{"formula": "beta-Ga₂O₃", "sg": "C2/m", "case": "substitutional selenium on the oxygen site, 4-fold Ga-coordinated O site, mean distance 2.01 Å, total magnetic moment 1 μB for q = +5 and 0 μB for q = +4", "xc": "DD-r2SCAN", "remark": "it has rearranged away from the named sites; one charge is never the lowest (negative U); an unsure charge correction; the host also self-traps holes; such barriers missed their lab check, and real ones can be far lower", "classical barrier for hole capture at charge state +4 (configuration-coordinate diagram) [eV]": 0.00, "Marcus activation energy for hole capture by the defect in charge state +4 [eV]": 0.01}
{"formula": "Ir(111) covered by a quarter monolayer of fcc-hollow O in a (2×2) structure", "case": "band of the C-C stretch of CH2 bonded to C and Ir (one mode per cell) at the reacting site after the step Ru(EtCp)2 → C14H17Ru* + H* (Ru(EtCp)2 dissociates at a C-H bond of an ethyl's CH3), computational cell 1.0 nm² in area", "xc": "r2SCAN+rVV10", "remark": "not checked against measurements; the product may have lower forms", "infrared band strength per cell for out-of-plane polarisation [km/mol]": 0.3}
{"formula": "fluorinated m-HfO₂(1̄11) with 18.3 F/nm²", "case": "etch step HBr(g) → Br (on 1 Hf) + H (on 1 O), with the surface's Hf-F and Hf-F formed, and O-Hf and Hf-F parted (HBr splitting its H-Br bond, starting over Hf and O), periodic surface cell, 1.31 nm² in area", "xc": "r2SCAN+rVV10", "remark": "not checked against measurements; a higher saddle may lie on the way; the saddle covers only a later part of the step; the surface is metastable, as it has a lower form", "activation energy from the adsorbed state [eV]": 0.99, "transition-state energy relative to the separated reactants [eV]": 0.63, "effective activation energy Ea,eff (largest uphill climb from any state to a later one) [eV]": 0.99}
{"formula": "Mg/Si co-substituted wurtzite AlN with cation-site fractions of 16.7% Mg and 16.7% Si", "case": "(0001) film, 0% biaxial strain, Al₃₂Mg₈Si₈N₄₈ SQS cell, homogeneous polarization switching via the h-BN-like structure", "xc": "r2SCAN meta-GGA", "remark": "not checked against measurements", "energy barrier for polarization reversal [meV per formula unit]": 438.6, "energy of the switched state referenced to the as-built state, dopants staying on the same sites [meV per formula unit]": 1.1, "½ΔP on switching, c-axis component [μC/cm2]": 134.2}
{"formula": "the reaction Ti(N(CH3)2)3(Cp)* → Ti(cyclo[CCHCHCHCH])(N(CH3)2)3* + H* on N/Ti-terminated TiN(100)", "xc": "rev-vdW-DF2", "zero-point vibrational energy correction to the forward reaction barrier [eV]": -0.19}
{"formula": "amorphous oxide with a metal composition of In:Ga:Zn = 2:1:3", "case": "11 non-hydroxyl O atoms (those within 4 Å of the defect) at interstitial H (charge +1; as a hydroxyl; nearest metals Zn at 2.4 Å, Zn at 2.4 Å, In at 2.5 Å, In at 2.6 Å and In at 2.7 Å)", "xc": "r2SCAN meta-GGA", "remark": "not checked against measurements; a learned potential made the glass; without the cell's charged background, about 0.2 eV higher per unit of positive charge", "mean O 1s binding energy shift in the initial-state approximation, relative to the same atoms without the defect [eV]": 0.13}
{"formula": "ZrSi₂", "sg": "Cmcm", "case": "V_Zr–O complex, O neighboring 2 Si, incl. Zr vacancy formation, μ_O from H₂O with H₂ as product, μ_Zr from pure Zr", "xc": "PBEsol on rescaled r2SCAN geometries", "remark": "not checked against measurements", "solution energy E_sol excluding zero-point energy [eV]": 4.34, "solution energy with zero-point vibrational energy (ZPVE) evaluated at the r2SCAN level [eV]": 4.12}
{"formula": "polar o-phase of ZrO₂ (Pca2₁)", "case": "(011) film, ε_biax = 0%, homogeneous ferroelectric switching, layer-swapping path (polar to spacer, spacer to polar)", "xc": "DFT-LDA", "remark": "the same calculation in r2SCAN+rVV10 missed its lab check; real films switch at far lower fields", "Ec (intrinsic, max. path slope, forward) [MV/cm]": 10.7, "theoretical intrinsic coercivity from the steepest slope of the polarization-reversal path, backward [MV/cm]": 10.7}
{"formula": "*MoO₂Br₂ → *MoOBr₂ + *O on CO*-precovered Mo(321), 7.2 CO* nm⁻²", "case": "slab area 1.11 × 10⁻¹⁴ cm² per cell", "xc": "harmonic transition-state theory on r2SCAN+rVV10//rev-vdW-DF2", "remark": "the same calculation in rev-vdW-DF2 missed its lab check on clean surfaces' barriers; the layer rearranges into a higher form than its reference, and a lower one may exist; may be too fast, as any rise to the separated fragments isn't counted", "decadic logarithm of the reactive sticking coefficient at 300 °C in the absence of blocking by the layer": 0.0}
{"formula": "amorphous oxide of In and Zn in the atomic ratio 1:5", "case": "O atom (bonded to 4 Zn; 3.82 Å from the defect) at interstitial H (charge -1; as a hydroxyl; nearest metals Zn at 2.3 Å, Zn at 2.5 Å, Zn at 2.5 Å, Zn at 2.5 Å and In at 2.8 Å)", "xc": "r2SCAN meta-GGA", "remark": "such values missed their lab check; a learned potential made the glass; it may ionize in a larger cell; metals trap two of the electrons, and in HSE06 such forms are almost never as stable as charge +1; includes a lasting rearrangement of the glass", "NQCC C_Q for ¹⁷O [MHz]": -2.01, "asymmetry parameter η of the electric field gradient tensor": 0.80}
{"formula": "Ge(110) with every top Ge atom bearing a single H", "case": "etch step (*Ge)(*GeH)2GeI + I2(g) → (*Ge)(*GeH)GeI2 + *GeHI (I2 breaking the Ge-Ge chain bond), periodic surface cell, 1.36 nm² in area", "xc": "r2SCAN+rVV10", "remark": "not checked against measurements; a ligand bridges two atoms, which the equation doesn't show; other bonds change too", "reaction energy relative to the separated reactants [eV]": 0.90}
{"formula": "zinc-blende AlP", "sg": "F4̄3m", "case": "substitutional chromium on the aluminum site, defect charge +1, spin magnetic moment 2 μB", "xc": "DFT (PBEsol)", "Cr–P interatomic distance (4 closest P neighbours) [Å]": 2.29, "force constant k of the Cr–P stretch (4 nearest P atoms) [eV/Å²]": 7.8}
{"formula": "Si₃N₄ on polar-face Al₀.₂₅Ga₀.₇₅N", "case": "Ga atom (bonded to 3 N at 1.89 Å; 4.4 Å from the defect's centre; 1.0 Å into the Al0.25Ga0.75N from the interface at the metal face (0001) of Al0.25Ga0.75N) at interstitial H (charge +1; 1.8 Å into the amorphous Si3N4 from the interface at the metal face (0001) of Al0.25Ga0.75N) in a stack", "xc": "PBEsol ΔSCF on HSE06 geometries", "remark": "atoms' shifts narrowly missed their lab check; one small model of the interface; includes a wider rearrangement of the stack; a bond of the stack has broken", "Ga 2p BE shift vs. the same atom without the defect [eV]": 1.12, "Ga 2p initial-state shift referenced to the same atom without the defect [eV]": 1.11, "final-state relaxation contribution to the Ga 2p BE shift vs. the same atom with no defect [eV]": 0.01}
{"formula": "unsupported (100) nanosheet of 8 cation layers taken from cubic rock-salt AlN (Fm-3m)", "case": "2×2 supercell, 2 HF adsorbed on each surface per 32 Å² cell", "xc": "r2SCAN+rVV10", "remark": "not checked against measurements; it may have no barrier to the lower form; sensitive to the arrangement of H; only metastable", "abs. face-to-face vacuum-level offset [eV]": 0.00, "ionization potential change ΔI compared with the bare slab (bulk valence band top to vacuum level, both faces averaged) [eV]": 3.01}
{"formula": "amorphous In-Ga oxide (In:Ga = 1:1)", "case": "In atom (bonded to 5 O; 3.67 Å from the defect) at an O vacancy holding one H (charge +1; as H on metal; the missing O was bonded to 2 In and 1 Ga; nearest metals Ga at 1.7 Å, In at 2.2 Å, In at 2.3 Å, In at 3.6 Å and In at 3.7 Å)", "xc": "LAK on r2SCAN geometries", "remark": "such values missed their lab check, which had only other elements; a learned potential made the glass", "¹¹⁵In quadrupolar coupling constant C_Q [MHz]": -186}
{"formula": "Ti", "sg": "P6₃/mmc", "case": "In_Ti at the unstable stacking fault along the 1/3[1̄21̄0] slip path on (101̄0)", "xc": "r2SCAN meta-GGA", "remark": "not checked against measurements; this method probably overstates the magnetism", "E_seg at the site nearest the fault plane, negative for binding [eV]": -0.165, "minimum segregation energy among sites near the fault, negative if attractive [eV]": -0.235}
{"formula": "amorphous oxide of Ga and Zn in the atomic ratio 1:1", "case": "O atom (bonded to 1 Ga and 3 Zn; 2.75 Å from the defect) at an O vacancy with one H 2.2 Å away (charge -1; as H on metal; the missing O was bonded to 1 Ga and 3 Zn; the metals nearest to the vacant site are Ga at 1.5 Å, Zn at 1.7 Å, Zn at 1.8 Å, Zn at 2.0 Å and Ga at 3.3 Å)", "xc": "r2SCAN meta-GGA", "remark": "such values missed their lab check; a learned potential made the glass; metals trap two of the electrons", "NQCC C_Q for ¹⁷O [MHz]": 2.16, "asymmetry parameter η of the electric field gradient tensor": 0.55}
{"formula": "amorphous oxide of In and Zn in the atomic ratio 2:1", "case": "O atom (bonded to 3 In and 1 Zn; 3.70 Å from the defect) at an O vacancy (charge +2; the missing O was bonded to 3 In and 1 Zn; nearest metals Zn at 2.0 Å, In at 2.4 Å, In at 2.5 Å, In at 2.6 Å and In at 3.3 Å)", "xc": "r2SCAN meta-GGA", "remark": "such values missed their lab check; a learned potential made the glass", "NQCC C_Q for ¹⁷O [MHz]": 2.57, "asymmetry parameter η of the electric field gradient tensor": 0.29}
{"formula": "S adsorbed on clean Ru(101̄0), coverage 2.2 nm⁻²", "case": "reaction 1/2 S2(g) → S(surface), periodic surface cell, 0.92 nm² in area", "xc": "rev-vdW-DF2//r2SCAN+rVV10", "remark": "r2SCAN+rVV10 missed its lab check; r2SCAN+rVV10's magnetism here may be an artefact", "average reaction energy from zero to this coverage [eV]": -3.59, "average ΔE of reaction over the coverage range from 1.1 per nm² to the present coverage [eV]": -3.59}
{"formula": "Si substituting for C close to the interface between Al₂O₃ and 4H-SiC(0001)", "case": "z = 3.2 Å on the 4H-SiC side of interface 2 (C-face (0001̄) 4H-SiC against Al₂O₃), bonded to 4 Si atoms", "xc": "HSE06 hybrid DFT", "remark": "one site in one model; a metastable level; this method missed its lab check", "0/-1 CTL referenced to the 4H-SiC VBM [eV]": 2.93, "E_CBM − ε(0/-1) in 4H-SiC [eV]": 0.20, "0/-1 CTL referenced to the VBM of amorphous Al₂O₃ [eV]": 5.45, "E_CBM(a-Al₂O₃) − ε(0/-1) [eV]": -0.01, "-1/-2 CTL referenced to the 4H-SiC VBM [eV]": 1.85, "E_CBM − ε(-1/-2) in 4H-SiC [eV]": 1.29}
{"formula": "diffusion of the pair of substitutional Zn and a vacancy on Al sites along the Σ5 (310)[001] symmetric tilt grain boundary in CsCl-type IrAl", "xc": "r2SCAN meta-GGA", "remark": "not checked against measurements", "energy change on moving the defect from bulk IrAl to the boundary (negative if energetically favourable) [eV]": 0.45}
{"formula": "a-In₂O₃", "case": "In atom (bonded to 6 O at 2.09 to 2.36 Å) (the lower in coupling of 2 such), quenched structure 5, no defects", "xc": "r2SCAN meta-GGA", "remark": "such values missed their lab check, which had only other elements; a learned potential made the glass", "¹¹⁵In quadrupolar coupling constant C_Q [MHz]": -157, "asymmetry parameter η of the electric field gradient tensor": 0.63}
{"formula": "bare Si(100), with buckled dimers (p(2×2))", "case": "one impact of a neutral 50 eV Kr atom, incident along the normal, on a line that passes 1.79 Å from Si at the top and 0.84 Å from Si 1.4 Å below the top, slab at 0 K, depths below the host's highest atom, negative above it", "xc": "r2SCAN molecular dynamics", "remark": "one trajectory, not a mean", "slab KE at t = 1.2 fs [eV]": 0.00, "slab KE at t = 7.3 fs [eV]": 0.00, "slab KE at t = 13.3 fs [eV]": 0.01, "slab KE at t = 19.5 fs [eV]": 0.10, "slab KE at t = 25.7 fs [eV]": 0.59, "slab KE at t = 32.3 fs [eV]": 2.30}
{"formula": "Y substituting for Hf at the 180° domain wall on (010) in ferroelectric orthorhombic (Pca2_1) HfO₂", "case": "with the tetragonal pattern reversed and the polar layers in register, which is locally Pbca, at -2% biaxial strain across the polar axis, charge -1, defect at (0, 0, 0) of the non-polar parent's cell, one defect per 52 Å² of wall, wall moving with oxygen crossing the cation plane", "xc": "r2SCAN+rVV10", "remark": "not checked against measurements; uncorrected for its images' field, which can attract the wall", "activation energy for the domain wall to step through the defect (easier direction) [eV]": 0.816, "harder-direction activation barrier for a domain-wall step across the defect [eV]": 0.882, "ΔE_barrier for the DW to pass the defect, overall, easier direction [eV]": 0.848, "ΔE_barrier for the DW to pass the defect, overall, harder direction [eV]": 0.882}